{"formula": "ZnCuPdLa", "sg": "#160", "case": "-0.5% equibiaxial strain in (0001)", "xc": "HSE06", "average volume per atom [Å³ per atom]": 20.3}
{"formula": "WRh2MnO8", "sg": "#65", "case": "-1.2% equibiaxial strain in (100)", "xc": "r2SCAN", "electronic density of states near the Fermi level (within about 0.4 eV) [states/eV per atom]": 0.337, "spin polarisation near the Fermi level [%]": 30.43, "largest local magnetic moment (spin contribution) [Bohr magnetons]": 3.052, "energy relative to the unstrained structure [meV per atom]": 5.519, "mean biaxial stress (tension positive) [GPa]": -7.037}